First-principles data

## dimorphite (As4S3), temperature: 600, bands: hse06, doping: 21
Boltzmann transport with scattering in proportion to the density of states (r²SCAN's bands fitted to HSE06's, with spin-orbit coupling) results
Seebeck coefficient at 600 K and an electron concentration of 10²¹ cm⁻³ with a scattering rate proportional to the density of states: -69 uV/K
Seebeck coefficient α with DOS-proportional scattering at a p-type doping level of 10²¹ cm⁻³ and 600 K: 178 uV/K

## MgNb2Ru4Sn (R-3m)
DFT (r2SCAN) results
ρ_calc: 9.80 g/cm^3
formation energy with respect to competing phases: -94 meV per atom
crystal binding energy relative to isolated atoms: 5.78 eV per atom